ωB97X-D3(BJ) run on product complex (PC) for the ligand exchange MoO(CH3)Cl3(g) + Al(CH3)3(g) → MoO(CH3)2Cl2(g) + Al(CH3)2Cl(g), 2S+1 = 1 finished: r_Mo–Cl (bond cleaved in the reaction) = 2.78 Å, molybdenum-chlorine bond order from Mayer analysis for the bond that the reaction breaks = 0.41, r_Al–C (bond cleaved in the reaction) = 3.80 Å, aluminum-carbon bond order from Mayer analysis for the bond that the reaction breaks = 0.00, r_Mo–C (bond formed during the reaction) = 2.18 Å, Mo-C MBO (bond formed on reaction) = 1.04
ωB97X-D3(BJ) run on entrance-channel complex of the gas-phase MoCl4 + CH3CH2OH → Mo(CH3CH2O)Cl3 + HCl protolysis, 2S+1 = 3 finished: r_Mo–Cl (bond cleaved in the reaction) = 2.26 Å, molybdenum-chlorine bond order from Mayer analysis for the bond that the reaction breaks = 1.02, r_H–O (bond cleaved in the reaction) = 0.97 Å, hydrogen-oxygen bond order from Mayer analysis for the bond that the reaction breaks = 0.94, r_Mo–O (bond formed during the reaction) = 2.24 Å, Mo-O MBO (bond formed on reaction) = 0.27
ωB97X-D3(BJ) run on the gas-phase insertion MoCp2Cl2 + SiF2 → Mo(SiClF2)Cp2Cl finished: internuclear distance R(Mo-Cl) of the ruptured bond in the reaction product = 3.76 Å, Mo-Cl Mayer BO (cleaved bond, product) = 0.04, length of the newly formed Mo–Si bond in the product = 2.46 Å, Mayer bond index for the Mo-Si bond formed in the product = 0.86, length of the newly formed Si–Cl bond in the product = 2.09 Å, Mayer bond index for the Si-Cl bond formed in the product = 1.08
ωB97X-D3(BJ) run on gas-phase ligand exchange MoCp2Cl2 + Al(CH3)3 → Mo(CH3)Cp2Cl + Al(CH3)2Cl finished: reacting Mo-Cl bond length in reactant 1 = 2.44 Å, Mo-Cl Mayer BO (reacting bond, reactant 1) = 0.91, Hirshfeld partial charge on the Mo atom of the first reactant = 0.50 e, bond distance d(Al–C) (reactant 2, reacting bond) = 1.96 Å, MBO(Al–C) for the reacting bond in the second reactant = 1.05, Al Hirshfeld charge (reactant 2) = 0.59 e
ωB97X-D3(BJ) run on gas-phase protolysis MoCp2Cl2 + CH3OH → Mo(CH3O)Cp2Cl + HCl finished: reacting Mo-Cl bond length in reactant 1 = 2.44 Å, Mo-Cl Mayer BO (reacting bond, reactant 1) = 0.91, Hirshfeld partial charge on the Mo atom of the first reactant = 0.50 e, bond distance d(H–O) (reactant 2, reacting bond) = 0.96 Å, MBO(H–O) for the reacting bond in the second reactant = 0.98